Crystal	System	Theory	⟨d(F–Ga)⟩ over 3 Ga neighbors of the defect F [Å]
GaN (gallium nitride)	F-for-N substitution neighboring a Mn-for-Ga substitution (F(N)–Mn(Ga)), charge state +2, Cs symmetry	HSE06 at r²SCAN's lattice	2.177